| crystal | method | energy from the start [eV] |
|---|---|---|
| HfO2: polar orthorhombic HfO2 with 1 N, 1 Zr and 1 H added, and 1 Hf and 1 O removed, structure b05992 | PBEsol | 0.27 |